r²SCAN run on CaThN2 (I41/amd) finished: rigidity modulus = 72 GPa, Young's modulus = 182 GPa
the RPA on the volume (on PBEsol's orbitals) run on cubic rubidium antimonide (No. 225) finished: V_RPA = 41.84 Å3/atom